Computed values

Q: What does ωB97M-V/C-PCM//B3LYP-D4 give for the aqueous etching reaction in which HF acts with H3PO4 to split the Si–N bond of SiF3-N(SiH3)2 (a model cluster for Si3N4) (3 additional explicit water molecules, 1 M preassociated etchant, associative pathway) (remark: this method missed its lab check; another of the molecules may react from a side branch more easily; ωB97M-V's Si-N barriers are far below those from measured etch rates)?
A: The Gibbs energy of activation at 25 °C taken as the largest increase from the reactants or any preceding minimum is 43.0 kJ mol⁻¹.

Q: What does ωB97M-V/C-PCM//B3LYP-D4 give for the aqueous oxidation of the Si-H bond of Si(OH)3-H by peracetic acid with HF (3 more explicit waters, c(etchant) = 1 mol/L, etchant preassembled, oxidation in multiple steps) (remark: this method missed its lab check)?
A: The Gibbs energy of activation at 25 °C taken as the largest increase from the reactants or any preceding minimum is 108.2 kJ mol⁻¹ and the log10(k_Eyring/s⁻¹) per bond at 25 °C with 1 mol/L pre-associated etchant is -6.2.

Q: What does r2SCAN-D4/SMD//B3LYP-D4 give for Si–Si bond rupture on H₂O attack in aqueous medium (silicon represented by the cluster Si(SiH3)(OH)2–SiH3) (direct mechanism in pure water, no adduct, 2 extra explicit H2O) (remark: this method missed its lab check; a lower path may exist)?
A: The Gibbs energy of activation at 25 °C taken as the largest increase from the reactants or any preceding minimum is 89.1 kJ mol⁻¹ and the per-bond log10 TST rate (rate in s⁻¹) in water alone at T = 25 °C is -2.8.

Q: What does ωB97M-V/SMD//B3LYP-D4 give for the aqueous oxidation of the Si-Si bond of SiH(SiH3)2-SiH3 (a cluster model of silicon) by H2O2 (1 further explicit water, etchant at 1 mol/L, an alternative to the lowest path found, one-step oxidation) (remark: this method missed its lab check)?
A: The Gibbs energy of activation at 25 °C taken as the largest increase from the reactants or any preceding minimum is 148.0 kJ mol⁻¹.

Q: What does ωB97M-V/SMD//B3LYP-D4 give for the reaction of HF with GeH2(SiH3)–SiH3 (model compound for SiGe) that cleaves the Ge–Si linkage in aqueous solution (6 extra explicit H2O, [etchant] = 1 M, direct route, no adduct) (remark: this method missed its lab check; ωB97M-V's barriers for Ge and SiGe are far above those from measured etch rates)?
A: The Gibbs energy of activation at 25 °C taken as the largest increase from the reactants or any preceding minimum is 169.4 kJ mol⁻¹, the base-10 logarithm of the per-bond Eyring rate in s⁻¹ at 25 °C and an etchant concentration of 1 mol L⁻¹ is -16.9 and the per-bond log_10(k_TST/L mol⁻¹ s⁻¹) at 25 °C in the dilute limit is -16.9.

Q: What does PBE0-D3(BJ)/SMD//B3LYP-D4 give for strained SiO2 cluster model Si(OH)2O(SiH2O)2 (ring), Si-O bond of Si(OH)2-O, aqueous cleavage by H3PO4 with H3O⁺ (explicit solvation by 3 extra waters, 1 molar etchant in preassociated form, associative channel, distinct from the lowest channel identified) (remark: this method missed its lab check)?
A: The Gibbs energy of activation at 25 °C taken as the largest increase from the reactants or any preceding minimum is 75.1 kJ mol⁻¹.

Q: What does PBE0-D3(BJ)/SMD//B3LYP-D4 give for the cluster-model (Si10, H-capped, (100)-like) edge SiH2-Si bond under oxidation by H2O2 with F⁻ in aqueous solution (3 more explicit waters, c(etchant) = 1 mol/L, etchant preassembled, oxidation in multiple steps) (remark: this method missed its lab check)?
A: The Gibbs energy of activation at 25 °C taken as the largest increase from the reactants or any preceding minimum is 92.2 kJ mol⁻¹ and the log10(k_Eyring/s⁻¹) per bond at 25 °C with 1 mol/L pre-associated etchant is -3.4.

Q: What does ωB97M-V/C-PCM//B3LYP-D4 give for aqueous-phase Al–N bond scission by HF + H3O⁺ in the AlN model cluster Al(NH2)2(NH3)-NHAl(NH2)2(NH3) (with 3 extra waters treated explicitly, 1 mol L⁻¹ preassembled etchant, metal first coordinates the incoming group) (remark: this method missed its lab check; the metal has fewer neighbors than in many solids, so may react far more easily than its film; the metal may hold too few waters; ωB97M-V's barriers on metals are below measured ones; forms with a further bridge, which can be much lower, were left out)?
A: The Gibbs energy of activation at 25 °C taken as the largest increase from the reactants or any preceding minimum is 74.1 kJ mol⁻¹ and the log10(k_Eyring/s⁻¹) per bond at 25 °C with 1 mol/L pre-associated etchant is -0.2.

Task: estimate the ωB97M-V/C-PCM//B3LYP-D4 result for B–O bond scission via acidic hydrolysis with H3O⁺(aq) in the B(OH)2–OSi(OH)3 cluster model of borosilicate glass (4 additional explicit H₂O, etchant at 1 mol L⁻¹, alternative pathway (associative) rather than the lowest found) (remark: this method missed its lab check; probably too high, as the hydronium must stay beside the bond).
Answer: Gibbs energy of activation at 25 °C taken as the largest increase from the reactants or any preceding minimum 77.1 kJ mol⁻¹

Q: What does LC-ωPBE-D3(BJ)/SMD//B3LYP-D4 give for the aqueous cleavage of the Al-O bond of Al(OH)2(H2O)-OSi(OH)3 (a cluster model of a silicate of Al) by acetic acid (1 M etchant, 3 extra explicit solvent waters, competing path to the lowest found, bond from metal to incoming group forms first) (remark: this method missed its lab check; the metal has fewer neighbors than in many solids, so may react far more easily than its film; the metal may hold too few waters; ωB97M-V's barriers on metals are below measured ones; forms with a further bridge, which can be much lower, were left out)?
A: The Gibbs energy of activation at 25 °C taken as the largest increase from the reactants or any preceding minimum is 45.9 kJ mol⁻¹.

Task: estimate the DLPNO-CCSD(T)/CBS//B3LYP-D4 plus ωB97M-V/SMD solvation result for HF-mediated Si–N bond cleavage in the Si(NH2)2(OH)-NHSiH3 cluster model of SiN_x in water (no explicit water beyond the model, etchant concentration 1 mol·L⁻¹, secondary associative path (not the lowest found)) (remark: this method missed its lab check; ωB97M-V's Si-N barriers are far below those from measured etch rates).
Answer: Gibbs energy of activation at 25 °C taken as the largest increase from the reactants or any preceding minimum 129.0 kJ mol⁻¹

Q: What does ωB97M-V/SMD//B3LYP-D4 give for the hydrolysis of the Si–F bond in Si(SiH3)3–F (a cluster model of halogen-etched silicon) in aqueous solution (1 extra explicit H2O, pure water with no added etchant, direct, adduct-free) (remark: this method missed its lab check)?
A: The Gibbs energy of activation at 25 °C taken as the largest increase from the reactants or any preceding minimum is 98.9 kJ mol⁻¹ and the per-bond log10 TST rate (rate in s⁻¹) in water alone at T = 25 °C is -4.5.